First-principles data

Calculations on a ruthenium dopant on an aluminum site (Ru_Al) in alpha-Al2O3 (charge -2, spin 1/2, about C1 symmetry, nucleus: Ru with 6 O at 2.10 to 2.30 Å, part of the defect and with the most spin) with PBEsol on HSE06 geometries (remark: transition-metal guests' couplings missed their lab check; this charge is never the stable one; the orbital term is left out, and may be large) yield an isotropic ¹⁰¹Ru hyperfine coupling a of 12.1 MHz and an axial ¹⁰¹Ru hyperfine coupling b (A∥ = a + 2b) of -34.0 MHz.
With HSE06, we obtain for a ruthenium interstitial (Ru_i) in wurtzite GaN (No. 186) (charge +1, spin 1/2, about Cs symmetry, nucleus: Ru with 6 N at 2.21 to 2.50 Å and 6 Ga at 2.28 to 2.69 Å, part of the defect and with the most spin) (remark: transition-metal guests' couplings missed their lab check; this charge is never the stable one; the orbital term is left out, and may be large) an isotropic ¹⁰¹Ru hyperfine coupling a of 40.6 MHz and an axial ¹⁰¹Ru hyperfine coupling b (A∥ = a + 2b) of -30.8 MHz.